First-principles data

Crystal; Space group; System; Theory; Remark; Surface formation energy [J/m^2]
Mg4P6N12S; I-43m; (211) surface; DFT-r2SCAN; may be polar; 2.19
nickel gallium germanide Ni2Ga2Ge; P-3m1; (0001)-oriented surface, without spin polarization; DFT-r2SCAN; -; 0.99
B19 AuCd(011) surface; -; -; DFT-r2SCAN; -; 0.70
La4Lu; I4/m; (101) surface; r2SCAN+rVV10; -; 1.05
intermetallic ThZn2(0001) surface; P6/mmm; -; DFT-PBE; -; 1.24
ScAlCO; P63mc; (21-30) surface; DFT-r2SCAN; -; 1.98
intermetallic BaAuBi(110) surface; F-43m; -; DFT-PBE; -; 0.33
F5H4K(112) surface; I41/a; -; r2SCAN+rVV10; -; 0.20